When the (0001) surface of Bi8Te9 (R-3m) (ending in Te over Bi, Te, Bi, Te, Te, Bi, Te, Bi, Te and Bi) is calculated with r2SCAN+rVV10, the work function is 4.62 eV. We ran r2SCAN with HSE06 band edges on a Li-on-Be substitution (LiBe) in BeZnSi$_2$P$_4$ (I$\bar{4}$, tetragonal) (under the most favorable growth conditions for the defect) and found that its formation energy with Fermi level in mid gap is 0.60 eV. When Rb2WO4 (C2/m) is calculated with r2SCAN with HSE06 band edges, the p type limit above valence band is 1.49 eV. When the (010) surface plane of La$_5$Rh$_4$ intermetallic (Pnma, orthorhombic) (terminated by Rh over La) is calculated with r2SCAN, the work function is 3.32 eV. When the (001) surface plane of Nd$_2$Zn$_5$Sn intermetallic (Cmcm, orthorhombic) (terminated by Zn over Zn and Nd) is calculated with r2SCAN, the work function is 4.26 eV. When a Mg-on-Ga substitution paired with a Si-on-Ga substitution (MgGa–SiGa) in β-Ga$_2$O$_3$ (C2/m, monoclinic) is calculated with PBE0, the transition level above valence band (+1/0) is 0.86 eV. When O diffusion via vacancies in t-ZrO$_2$ (ion charge: -2, path: the easiest that leads in all three directions) is calculated with r2SCAN on a learned potential's paths, the migration barrier in all three directions is 0.78 eV. We ran HSE06 on the (001) surface plane of Ag$_2$CuP$_4$O$_{12}$ (C2/c, monoclinic) (terminated by Ag (out of AgPO$_2$) over O, O, P, O, PO$_2$ (out of AgPO$_2$), CuO$_2$ and AgPO$_2$, from the bulk band edges) and found that its ionization energy is 6.87 eV. We ran r2SCAN+U on the (100) surface plane of columbite-type NiV$_2$O$_6$ (Pbcn, orthorhombic) (terminated by O over V, from the bulk band edges) and found that its electron affinity is 5.66 eV. When a missing P atom (VP) in MgBeSn$_2$P$_4$ (magnesium beryllium tin phosphide) (I$\bar{4}$, tetragonal) is calculated with r2SCAN with HSE06 band edges, the zero phonon line (hole capture at charge -1) is 0.96 eV, the relaxation energy (hole capture at charge -1) is 0.21 eV, the mean phonon energy (hole capture at charge -1) is 27 meV, the lower bound on the Huang Rhys factor (hole capture at charge -1) is 7.9, the classical barrier to nonradiative capture (hole capture at charge -1) is 0.65 eV and the emission peak if radiative (hole capture at charge -1) is 0.75 eV. When the (10$\bar{1}$0) surface plane of transjordanite (Ni$_2$P) (terminated by Ni over P, Ni and Ni$_2$P) is calculated with r2SCAN, the surface energy is 1.31 J/m2. We ran HSE06 on a missing Si atom (VSi) in CdSiAsP (I2$_1$2$_1$2$_1$, orthorhombic) (remark: further charges may be stable) and found that its transition level above valence band (+2/0) is 0.50 eV, its transition level below conduction band (+2/0) is 1.35 eV, its transition level above valence band (0/-3) is 1.48 eV, its transition level below conduction band (0/-3) is 0.37 eV, its transition level above valence band (-3/-4) is 1.67 eV and its transition level below conduction band (-3/-4) is 0.18 eV. When the (0001) surface plane of Ba$_3$In$_2$Al$_3$ intermetallic (P6$_3$/mmc, hexagonal) (terminated by a half layer of Ba over In) is calculated with r2SCAN, the tensile surface stress averaged over directions is 0.3 N/m. We ran r2SCAN on the (001) surface of SrTiO3 (P21/m) (ending in O over Sr) and found that its tensile surface stress averaged over directions is 0.0 N/m. We ran r2SCAN+rVV10 on SnIrSe$_4$ (tin iridium selenide) (C2/m, monoclinic) and found that its layer net moment is 0.63 μB per formula unit, its layer thickness between outermost nuclei is 3.04 Å, its layer spacing in the crystal is 5.64 Å and its shortest contact between layers is 3.55 Å. We ran r2SCAN on the (111) surface plane of TiAu$_2$Zn intermetallic (Fm$\bar{3}$m, cubic) (terminated by Zn over Au and, on the other side, terminated by Au over Ti) and found that its mean surface energy is 1.39 J/m² and its mean tensile surface stress averaged over directions is 1.0 N/m. When the (110) surface plane of Ag$_3$(NO$_3$)$_2$(N$_3$) (Cmc2$_1$, orthorhombic) (terminated by Ag over O) is calculated with r2SCAN, the computed gap at face is 2.45 eV. When a (1 0 0)-oriented 1212-type Ba2Cu2O7PrTl surface (Tl0.5Cu2O3 (out of TlCu2O4) termination above Ba2PrO3, from the bulk band edges) is calculated with r2SCAN (remark: 4f levels left out), the ionization energy is 5.57 eV. When the (103) surface plane of Mg$_3$ZnIn$_2$ intermetallic (P4/mmm, tetragonal) (terminated by Mg over In) is calculated with r2SCAN, the tensile surface stress averaged over directions is 1.4 N/m. When the (101) surface plane of EuRhGe$_3$ (europium rhodium germanide) (I4mm, tetragonal) (terminated by a half layer of Eu over Ge) is calculated with r2SCAN, the mean surface energy is 1.13 J/m² and the mean tensile surface stress averaged over directions is 1.4 N/m. When Se on Sn's site in Zn2SnSe4 (I-4) is calculated with r2SCAN+rVV10 with HSE06 band edges, the emission width at 300 K (hole capture at charge -1) is 0.44 eV. When the (100) surface plane of TiW intermetallic (Amm2, orthorhombic) (terminated by TiW$_3$ over Ti$_3$W) is calculated with r2SCAN, the work function is 4.79 eV. When the (010) surface plane of V$_2$S$_3$ (vanadium sulfide) (P$\bar{1}$, triclinic) (terminated by VS$_2$ over V$_2$S$_2$) is calculated with r2SCAN, the surface energy is 0.76 J/m2. We ran r2SCAN on Sn on Hf's site next to Zr on Hf's site in monoclinic HfO2 (P21/c) and found that its metastable transition level above valence band (0/-1) is 3.99 eV and its metastable transition level above valence band (-1/-2) is 3.60 eV.